| Crystal | Symmetry | Theory | Remark | Highest Γ-point phonon frequency [1/cm] |
|---|---|---|---|---|
| Mo2Ir3Zn | P4/mmm | MACE-MPA-0 (machine-learned potential) | without LO-TO splitting | 218 |